Calculated properties

Si$_{4}$Ge$_{3}$C in P$\bar{4}$3m, -1% [111] uniaxial strain by MS2 => density of states at the Fermi level 0.029 states/eV per atom
zirconium(IV) carbide in P6$_{3}$/mmc, at 10 gigapascals by r²SCAN+rVV10 => density of states at the Fermi level 0.142 states/eV per atom